Simulation summary

Within r2SCAN+U, Ni2SiO4 (Pnma) is found to have a total magnetic moment per atom of 0.00 μB/atom.